r2SCAN+rVV10 run on SbOCl in C2/c finished: computed minimum vertical gap between the valence and conduction bands = 3.34 eV
hybrid DFT (HSE06) run on GeCl3 in R-3 finished: computed minimum vertical gap between the valence and conduction bands = 4.76 eV